r2SCAN gives Ag5SbS6 in C2/m an avg. Bader vol. (Ag) of 17.8 Å3, an avg. Bader vol. (Sb) of 15.4 Å3 and an avg. Bader vol. (S) of 21.4 Å3.